DFT results

We ran OFR2 on PtCu3 in Pmm2 and found that its reflectance at 589 nm is 62.34 %, its refractive index at 589 nm is 2.523, its extinction coefficient at 589 nm is 3.793, its refractive index at 193 nm is 1.342 and its extinction coefficient at 193 nm is 1.665.
When B11 TiAu (-2% (001) biaxial strain) is calculated with HSE06, the theoretical band gap is 0.00 eV.
When Te$_{2}$Se in P6$_{3}$mc (uniaxial strain ε = +1.5% along [0001]) is calculated with revM11, the theoretical smallest direct gap is 4.474 eV.
We ran SevenNet-l3i5 (machine-learned potential) on Cu2AgSn6 in C2/m and found that its formation energy is 0.06 eV per atom.
When SrCu$_{2}$O$_{3}$ in Cmmm is calculated with LAK (remark: doubtful: it includes the strain energy of another functional's geometry), the formation energy is -1.64 eV per atom.
We ran r2SCAN+D3(BJ) on C$_{10}$H$_{8}$As$_{3}$O$_{6}$V in C2 and found that its mean electron effective mass is 1.03 electron masses.
We ran SevenNet-0 (machine-learned potential) on VCo$_{2}$Si$_{3}$ in R3m and found that its lowest optical phonon at the zone centre (negative if imaginary) is 82.99 cm⁻¹.
When LaWN$_{3}$ in C2/m is calculated with HSE06, the mean distance from the La site to its 7 nearest neighbours is 2.551 Å.